Calculated properties

Crystal; Theory; Remark; Result
a-Si0.93Al0.07OxNy (N/(N+O) = 0.91); r²SCAN+rVV10; "a learned potential made the glass; this method failed its lab check; its conductivities tend to be low"; Allen-Feldman thermal conductivity (600 K) 1.88 W/(m K)
amorphous Si52Ge34Al14 oxide; r2SCAN meta-GGA; a learned potential made the glass; static dielectric constant 4.986
a-Si0.9P0.1O2.05; r2SCAN meta-GGA; a learned potential made the glass; static dielectric constant 4.094
Al7Co58Nb18Si17 metallic glass; r2SCAN meta-GGA; "a learned potential made the glass; some cells are partly ordered; this method failed its lab check"; vibrational thermal conductivity at 300 K 0.79 W/(m K)
a-Ge25In14Se32Te29; r²SCAN+rVV10; a learned potential made the glass; "density 5.274 g/cm³; Young's modulus 27.575 GPa; mean coordination 3.020; mean bond length 2.637 Å; formation energy -0.209 eV/atom"
a-As29Ge28S30Se13; r2SCAN meta-GGA; a learned potential made the glass; static dielectric constant 11.369
a-Ag19Si7Te74; r²SCAN with HSE06's shift; a learned potential made the glass; refractive index at 1550 nm 4.715
a-Ge42Te58; r²SCAN+rVV10; "a learned potential made the glass; this method failed its lab check; its conductivities tend to be low"; "Allen-Feldman thermal conductivity (100 K) 0.155 W/(m K); Allen-Feldman thermal conductivity (150 K) 0.161 W/(m K); Allen-Feldman thermal conductivity (200 K) 0.164 W/(m K); Allen-Feldman thermal conductivity (250 K) 0.165 W/(m K); Allen-Feldman thermal conductivity (400 K) 0.167 W/(m K); Allen-Feldman thermal conductivity (500 K) 0.167 W/(m K)"
a-Si0.61Al0.15Mg0.13Ca0.11OxNy (N/(N+O) = 0.45); r²SCAN+rVV10; "a learned potential made the glass; this method failed its lab check; its conductivities tend to be low"; "Allen-Feldman thermal conductivity (100 K) 0.466 W/(m K); Allen-Feldman thermal conductivity (150 K) 0.702 W/(m K); Allen-Feldman thermal conductivity (200 K) 0.871 W/(m K); Allen-Feldman thermal conductivity (250 K) 0.994 W/(m K); Allen-Feldman thermal conductivity (400 K) 1.20 W/(m K); Allen-Feldman thermal conductivity (500 K) 1.28 W/(m K)"
amorphous Zn61Ga23Ge8Si8 oxide; r²SCAN+rVV10; a learned potential made the glass; "density 5.043 g/cm³; Young's modulus 86.309 GPa; mean coordination of the cations 4.275; mean bond length 1.919 Å; formation energy -1.847 eV/atom"
amorphous Ta52Y37Si11 oxide; r²SCAN+rVV10; a learned potential made the glass; "harmonic heat capacity (500 K) 0.412 J/(g K); harmonic heat capacity (600 K) 0.427 J/(g K)"
a-Ge5Se6Te89; r²SCAN+rVV10; a learned potential made the glass; "harmonic heat capacity (100 K) 0.172 J/(g K); harmonic heat capacity (150 K) 0.188 J/(g K); harmonic heat capacity (200 K) 0.195 J/(g K); harmonic heat capacity (250 K) 0.198 J/(g K); harmonic heat capacity (300 K) 0.200 J/(g K); harmonic heat capacity (400 K) 0.202 J/(g K)"